DFT results

rMS-RPBEl run on VNO2F6 [No. 65], at a pressure of 2 GPa finished: computed band gap = 3.58 eV
DFT (r2SCAN) run on delta-AuSn [No. 194] finished: elastic Debye temperature θ_D = 167.2 K
DFT (PBEsol) run on Mn5Pt [No. 65], [001]–[100] shear strain: +1.12% finished: DOS near E_F (about ±0.4 eV) = 1.000 states/eV per atom, strain energy = 1.035 meV/atom, shear stress σ_s = 2.526 GPa
hybrid DFT (HSE06) run on Li4Sr4As3P [No. 6] finished: computed minimum vertical band gap = 1.780 eV, hole effective mass m_h* harmonically averaged over directions = 0.333 m₀
mTASK run on GaSbSe [No. 8] finished: computed minimum vertical band gap = 2.410 eV
r²SCAN+rVV10 run on ordered YAs0.5Sb0.5 [No. 123] (remark: doubtful: it includes the strain energy of another functional's geometry) finished: E_form = -1.57 eV per atom
SCAN+rVV10 run on Co3Pd2Pt3 [No. 156] finished: net magnetization = 0.96 μ_B/atom
SevenNet-l3i5 (machine-learned potential) run on Mg2Ir3Ga [No. 166], fixed Mg2Co3Ga cell finished: Voigt–Reuss–Hill shear modulus = 57.38 GPa, E_Hill = 161.8 GPa, C11 = 584.3 GPa, C12 = 402.4 GPa, C13 = 159.5 GPa, C33 = 324.1 GPa
DFT (PBEsol) run on PbPtO4 [I41md] (remark: doubtful: the gap is so narrow that the bands may be inverted) finished: hole effective mass m_h* harmonically averaged over directions = 2.295 m₀
DFT (PBEsol) run on UNiP2 [No. 129], ε_biax = +0.5% in the (001) plane finished: unit-cell parameter a = 3.714 Å, c-axis lattice parameter = 8.903 Å, mass density = 9.701 g/cm3, avg. NN distance r_NN = 2.509 Å, smallest first-neighbour distance of uranium = 2.802 Å, longest center-to-vertex distance in the U coordination polyhedron = 2.990 Å
PET-OMat-S (machine-learned potential) run on Ru3Ni2Si5 [No. 166] (remark: without LO-TO splitting) finished: highest phonon wavenumber at q = 0 (without LO–TO splitting) = 330 1/cm
vdW-DF-C09 run on α-quartz silicon dioxide, [0001]–[11-20] shear strain: +4.5% finished: average electron effective mass = 1.46 m₀; vs measured: SiO2 (amorphous): electron mass = 0.5 m_e (film, tunnelling effective mass, thermally grown thin oxide, Fowler-Nordheim tunnelling)
DFT (PBEsol) run on Nb2MoWPt2Al10 [No. 42], at a pressure of 10 GPa finished: mean atomic volume = 14.3 Å³/atom
TASK run on beta-oxygen, at a pressure of 1.5 GPa finished: net magnetization = 1.00 μ_B/atom
DFT (r2SCAN) run on AuRh7 [No. 225], +2.4% [110] uniaxial strain, lateral dimensions fixed (remark: doubtful) finished: strain energy = 10.35 meV/atom
BLYP run on Mo2RuCo [No. 123] finished: DOS near E_F (about ±0.2 eV) = 0.891 states/eV per atom, ⟨v_F⟩ = 5.065 10⁵ m/s